First-principles data

- rhombohedral ordered LiTa₀.₅Nb₀.₅O₃ (space group R3̄): revTPSS effective mass of electrons 0.63 m0
- trigonal Cu1 P2 Sb1 Se6 (space group P3̄1c), +1.6% equibiaxial strain in (112̄0): PBE+D3(BJ) effective mass of electrons 0.14 m0
- rhombohedral ordered PbHf₀.₅Zr₀.₅O₃ (space group R3m), at 1.5 gigapascals: RPBE effective mass of electrons 0.36 m0
- tetragonal ordered Sc₀.₄In₀.₂Al₀.₄N (space group I4/mmm): optB88-vdW effective mass of electrons 0.29 m0
- tetragonal Ge1 O5 W1 (space group I4mm): GGA-PBEsol (remark: doubtful) effective mass of electrons 1.07 m0
- monoclinic Hf1 O8 Si3 (space group C2), -1.6% axial strain in the [001] direction: GGA-PBE effective mass of electrons 0.60 m0
- HfPtS4 (space group P2/m): PBE+D3(BJ) effective mass of electrons 0.43 m0
- Li2ZnSnSe4 (space group I-4), +1% biaxial strain in the (001) plane: optB88-vdW effective mass of electrons 0.25 m0